Compound	Space group	Case	Method	Remark	Result	lab value
c-CH2CH2CH2CHCHCH/Co(0001)	-	-	optB88-vdW//rev-vdW-DF2	the same calculation in rev-vdW-DF2 missed its lab check	formation energy with CH4(g) and H2(g) as reference states 4.44 eV	-
hexagonal MgB2	-	-	DFT-PBEsol	not checked against measurements; the phonons aren't converged	EPC constant λ 0.595; a-axis transport EPC constant 0.546; transport EPC constant λ_tr (c axis) 0.397; ω_ln (log-averaged phonon frequency) 61.5 meV	electron–phonon coupling constant = 0.9 (by McMillan's formula, from measured Tc and average phonon energy, mu* = 0.1 assumed)
a-InGaZnO4 (cooling rate 270 K/ps)	-	Ga atom (bonded to 4 O; 3.16 Å from the defect) at an O vacancy holding one H (charge +1; as H on metal; the missing O was bonded to 2 In and 1 Ga; nearest metals Ga at 1.9 Å, In at 2.3 Å, In at 2.6 Å, Zn at 2.8 Å and In at 3.1 Å)	HSE06 on r2SCAN geometries	such values missed their lab check; a learned potential made the glass	⁷¹Ga quadrupole coupling C_Q (eQV_zz/h) 17.9 MHz	-
the reaction Ir(MeCp)(chd)* + O* → Ir(cyclo[CH2CHCHCHCHCH])(MeCp)* + OH* on Ir(111) precovered with 5.0 O per nm²	-	1.61 nm² cell, chd: 1,3-cyclohexadiene	r2SCAN+rVV10//rev-vdW-DF2	the same calculation in rev-vdW-DF2 missed its lab check on clean surfaces' barriers	activation energy relative to the separately adsorbed reactants 1.31 eV	-
α-cristobalite SiO2(101) with 4.9 single silanols per nm²	-	Si atom (in C4H12NSi; bonded to 2 H and N, and to O of the surface) of the adsorbed product of the step O-H* + SiH2(NHtBu)2 → O-SiH2(NHtBu)* + tBuNH2, coverage 0.61 per nm²	PBEsol ΔSCF on r2SCAN+rVV10 geometries	not checked against measurements; the product may have lower forms	core-level Si 2p3/2 binding-energy shift (relative to Si bonded to 2 H and 2 N in gaseous SiH2(NHtBu)2) 1.06 eV	-
otherwise H-passivated Si(001)-(2×1) surface	-	band of the rock of SiH3 bonded to Ge (2 modes per cell) at the reacting site after the step Si2H6(g) → SiH3* + SiH3* (at the two atoms of one dimer (bare Si and bare Ge)), 2.4 nm² cell	rev-vdW-DF2	not checked against measurements; the product may have lower forms	IR intensity per cell with the field normal to the surface 0.0 km/mol	-
the reaction Ta(NH)Br* → TaNBr* + H* on N-terminated ε-TaN(10-11)	-	-	harmonic transition-state theory on RPBE//rev-vdW-DF2	-	log10(k_f/s⁻¹) at 200 °C 4.1; log10(k_f/s⁻¹) at 300 °C 5.6; log10(k_f/s⁻¹) at 400 °C 6.7; log₁₀(k_−1/s⁻¹), reverse step, per site with θ = 1 for each reacting adsorbate, T = 300 °C 0.6	-
GaSb (gallium antimonide)	-	magnesium-for-gallium substitution, charge -1, no free-carrier scattering, 1e20 defects/cm³	PBEsol (partly with r2SCAN force constants) + T-matrix and Boltzmann transport	the same calculation in r2SCAN missed its lab check on dopants that give free carriers; the defect's scattering is probably a little low; the host's gap nearly or wholly closes in this functional	lattice thermal conductivity κ_L at 300 K for a boundary mean free path of 20 nm 3.40 W/m-K; lattice thermal conductivity κ_L at 300 K for a boundary mean free path of 100 nm 6.53 W/m-K; lattice thermal conductivity κ_L at 300 K for a boundary mean free path of 1000 nm 11.4 W/m-K	-
gaseous SiHEt3⁺	-	doublet, cation of: triethylsilane	ωB97X-D3(BJ)	-	lowest Hirshfeld spin population on one ethyl ligand 0.05; highest Hirshfeld spin population on one ethyl ligand 0.69	-
a free-standing (101) film of 3 cation layers cut from monoclinic (P21/c) ZrO2	-	bare	LDA on r2SCAN+rVV10 geometries	not checked against measurements; it may have no barrier to the lower form; only metastable	surface formation energy (mean of both faces) 2.10 J m⁻²; ΔE vs. bulk monoclinic (P21/c) 1810.6 meV per cation; size of the vacuum-level shift from one face to the other 0.01 eV	-
hexagonal La2O3	P-3m1, #164	rhodium-for-lanthanum substitution, with the pure elements as reservoirs	DFT-HSE06	a hybrid suits this metal reservoir poorly; not checked against measurements	formation energy with the Fermi level at midgap 7.63 eV; equilibrium charge state for a mid-gap Fermi level -1 e; defect formation energy ΔH_D,q (q = +5, E_F = E_V) 3.19 eV; defect formation energy ΔH_D,q (q = +2, E_F = E_V) 5.45 eV; defect formation energy ΔH_D,q (q = 0, E_F = E_V) 8.08 eV; defect formation energy ΔH_D,q (q = -1, E_F = E_V) 10.27 eV	-
4H-SiC	-	gold-for-silicon substitution, 4H polytype, hexagonal (h) Si site, neutral, 3 unpaired electrons, 1e20 defects/cm³, 300 K, relaxation-time approximation	PBEsol (partly with r2SCAN force constants) + T-matrix and Boltzmann transport	the same calculation in r2SCAN missed its lab check; leaves out scattering by the defect's spin or reorientation; from a small supercell, whose images affect the defect strongly	frequency below which phonons contribute 50% of κ_L 5.9 THz; phonon mean free path at 50% cumulative thermal conductivity 110 nm	-
reaction Ni(iPr-amd)2(g) + 3/2 SiH3Cl(g) → NiSi(s) + 2 CH3CH(CH3)NC(CH3)NC(CH3)CH3(g) + 1/2 SiHCl3(g) + 3 H2(g)	-	iPr-amd: N,N'-diisopropylacetamidinate	r2SCAN+rVV10//rev-vdW-DF2	this method missed its lab check, putting depositions too far uphill	electronic reaction energy ΔE_r -0.18 eV; reaction free energy at 200 °C with each gas at 1 bar -2.66 eV; reaction free energy at 300 °C with each gas at 1 bar -3.09 eV; reaction free energy at 400 °C with each gas at 1 bar -3.53 eV	-
Cl on O's site in amorphous In-Zn oxide (In:Zn = 1:1)	-	charge -1, as a chloride ion, with two electrons trapped near it, with Cl bonded to In at 2.53 Å, Zn at 2.54 Å, In at 2.76 Å	DFT-r2SCAN	a learned potential made the glass; in a larger cell the conduction band may take its electrons	harmonic wavenumber of the highest localised defect vibration (host immobilised) 261 cm⁻¹; Bader effective charge of that Cl -0.66 e	-
Al3O3N in non-crystalline form	-	one He atom	PBE0-D3(BJ) on r2SCAN+rVV10 geometries	not checked against measurements; a learned potential made the glass	solution energy E_sol at the lowest-energy site (gas-phase reference, negative = bound, median over 5 simulation cells) 0.32 eV	-
inward migration of carbon at the Al/Ni-terminated (110) surface of NiAl	-	1.4 C atoms/nm², from its most stable site on the surface to that up to 2.15 Å deep	RPBE on rescaled rev-vdW-DF2 geometries	not checked against measurements	E_a (overall, without ZPE) 0.97 eV	-
the third transition state in the aqueous cleavage of the Si-C bond of SiF3-CH3 (a cluster model of a low-k organosilicate) by acid hydrolysis with H3O⁺	-	3 further explicit waters, etchant at 1 mol/L, associative path; at this point: Si-O breaks	B3LYP-D4/C-PCM	-	Si–C distance to the leaving group 1.841 Å; imaginary frequency (absolute value) 57 cm⁻¹	-
bare RuAl(110) surface	-	surface Ru atom (bonded to 6 Al and 4 Ru, and to O of the adsorbate; 0.1 Å above the adsorbate-free surface's top heavy atom) beside intact adsorbed MeOH, coverage 1.00 per nm²	PBEsol ΔSCF on r2SCAN+rVV10 geometries	its lab check passed, but had no case like this	Ru 3d5/2 BE shift from the substrate signal 0.15 eV	-
gas-phase reaction between WOCl4 and BCl3 yielding the addition product W(BCl2O)Cl5	-	-	r2SCAN-D4//ωB97X-D3(BJ)	not checked against measurements	298 K enthalpy of the transition structure for elementary step 2 of 2 on the singlet PES relative to infinitely separated reactants -6.1 kJ mol⁻¹	-
electron-impact fragmentation of PbF3 gas into the cation PbF2⁺ and the atomic anion F⁻	-	-	r2SCAN-D4//ωB97X-D3(BJ)	not checked against measurements	thermodynamic threshold (T = 0 K) 9.63 eV	-
the reaction CCH2OH* + O* → CCHOH* + OH* on Ru(0001)	-	-	r2SCAN+rVV10//rev-vdW-DF2	the same calculation in rev-vdW-DF2 missed its lab check	activation energy relative to the separately adsorbed reactants 1.56 eV	-
2×1-reconstructed clean Si(001)	-	neutral Pb atom on Si's site, 2.36 nm² cell	RPBE//r2SCAN+rVV10	r2SCAN+rVV10 missed its lab check	segregation energy to the 6th atomic layer from the 9th (negative = energetically favored) -0.04 eV	-
LiF(100) surface	-	reaction Li* + NH3(g) → Li(NH3)* at a top Li atom (originally bonded to 5 F), 1.18 nm² cell	r2SCAN+rVV10	not checked against measurements	reaction energy for uptake of the ligand -0.39 eV	-
thermal ALD of RuSi on Ru/Si-terminated CsCl-type RuSi(110) from Ru(CO)5, then SiH2Cl2	-	doses: 10 Pa for 2 s then 100 Pa for 10 s, with 5 s purges	a mean-field microkinetic model on optB88-vdW//rev-vdW-DF2 (worse than guessing on published processes)	this model missed its lab check; growth from the precursor alone may be false; the model has no sink for the precursor's carbon, so any that stays limits growth; some by-products' volatility is assumed; unlimited, CVD-like growth from an endless supply of gas, off the film's composition	net growth per cycle (GPC) of Ru at 300 °C 31000 atoms/nm²; net growth per cycle (GPC) of Si at 300 °C 47000 atoms/nm²	-
TiO2:Al (rutile, 2 Al_Ti + 1 V_O in 8 f.u.)	-	lowest arrangement found, (101) film at -1% biaxial strain, space group P1, the ideal rutile cell's axes	DFT-PBEsol	the same calculation in PBEsol on the r2SCAN+rVV10 structure missed its lab check	electronic contribution to the permittivity along a 5.58; electronic dielectric constant ε_∞ along b 5.56; cc component of the high-frequency dielectric tensor ε_∞ 6.48	-
BPSG (Si28B6P4O75 model, Si:B:P = 14:3:2)	-	reaction P=O + HF → P(F)-OH of one molecule with one P=O bond, at one 1.46 Å bond picked for a low transition state and for a low product, with the attacked P bonded to 4 O, and the double bond's O to 1 P	transition-state theory on r2SCAN+rVV10	not checked against measurements; the glass is a bond-switching model; other bonds change too; the highest of 2 saddles; no tunnelling or back reaction	log10 of the pre-exponential factor in s⁻¹ at 900 °C, including the zero-point contribution 12.8	-
antipolar Pbca phase of ZrO2 with Al substituted on 6.25% of the cation sites and 1.56% of the O sites vacant for charge compensation	-	clamped to the polar phase's (111) plane at +3% biaxial strain, in its own lowest orientation, one quasi-random Zr30Al2O63 cell	DFT (LDA)	not checked against measurements	shortest pseudocubic lattice parameter 5.054 Å; intermediate pseudocubic lattice constant 5.074 Å; longest pseudocubic lattice constant 5.251 Å	-
restructured a-Si3N4 with NH2 and NH groups after substituting Br for 1.7 NH2 groups per nm²	-	1.16 nm² cell	r2SCAN+rVV10	one patch of a glass that a learned potential made	broken backbonds per supercell 0.0	-
reaction SiHCH2CHCH2* → CH2CHCH2* + SiH* on Ni-terminated δ-Ni2Si(100) (axes b < a < c)	-	-	harmonic transition-state theory on r2SCAN+rVV10//rev-vdW-DF2	the same calculation in rev-vdW-DF2 missed its lab check on barriers	log10(k_f/s⁻¹) at 200 °C 6.3; log10(k_f/s⁻¹) at 300 °C 7.5; log10(k_f/s⁻¹) at 400 °C 8.3; log₁₀(k_−1/s⁻¹), reverse step, per site with θ = 1 for each reacting adsorbate, T = 300 °C 6.6	-
CH3CCHC(CH3)O(ads) → CH3CCHCCH3(ads) + O(ads) on RhAl(110) with mixed Al/Rh termination	-	-	RPBE//rev-vdW-DF2	not checked against measurements	ΔE of reaction with adsorbates at infinite separation -0.26 eV	-
dissociation of adsorbed CH2CHCH2O into adsorbed CH2CHCH2 and O on Cu(111)	-	-	harmonic transition-state theory on rev-vdW-DF2	this method missed its lab check on barriers	log10(k_f/s⁻¹) at 200 °C 5.4; log10(k_f/s⁻¹) at 300 °C 6.7; log10(k_f/s⁻¹) at 400 °C 7.7; log₁₀(k_−1/s⁻¹), reverse step, per site with θ = 1 for each reacting adsorbate, T = 300 °C 7.9	-
O-loss channel forming WCl2⁻ in DEA to gaseous WOCl2	-	-	ωB97M-V//ωB97X-D3(BJ)	not checked against measurements; a ground state's spin is unsure	thermodynamic threshold (T = 0 K) 5.43 eV	-